According to r²SCAN+rVV10 on rescaled r²SCAN geometries, a neutral Si vacancy in Ni2Si in Pnma (removed Si referred to the pure element) (remark: not checked against measurements) has a formation energy of 2.19 eV.
According to r²SCAN+rVV10, wurtzite Al0.83Sc0.17N with compensating vacancies on 4.17% of the cation sites and compensating vacancies on 4.17% of the N sites (stress-free, one quasi-random Al38Sc8N46 cell) has a mean Born effective charge of Al (perpendicular to c) of 2.56 e, a mean Born effective charge of Al (along c) of 2.68 e, a mean Born effective charge of Sc (perpendicular to c) of 3.00 e, a mean Born effective charge of Sc (along c) of 3.21 e, a mean Born effective charge of N (perpendicular to c) of -2.64 e and a mean Born effective charge of N (along c) of -2.77 e.
According to rev-vdW-DF2, bismuth atom replacing sulfur in a free-standing 2H-MoS₂ monolayer (remark: such values missed their lab check) has a transition level above valence band (+1/0) of -0.07 eV, a transition level below conduction band (+1/0) of 1.80 eV, a transition level relative to the vacuum level (+1/0) of -6.23 eV, a transition level above valence band (0/-1) of 0.85 eV, a transition level below conduction band (0/-1) of 0.88 eV and a transition level relative to the vacuum level (0/-1) of -5.31 eV.
According to LAK on r²SCAN geometries, a Zn atom (bonded to 5 O; 3.94 Å from the defect) at an O vacancy holding one H (charge -1; as H on metal; the missing O was bonded to 2 In and 1 Ga; nearest metals In at 1.4 Å, In at 2.1 Å, Ga at 2.7 Å, Ga at 3.2 Å and Zn at 3.2 Å) in underdense amorphous InGaZnO₄ of density 5.53 g/cm³ (remark: such values missed their lab check; a learned potential made the glass; it may ionize in a larger cell; metals trap two of the electrons, and in HSE06 such forms are almost never as stable as charge +1) has a quadrupole coupling C_Q of ⁶⁷Zn of 13.5 MHz.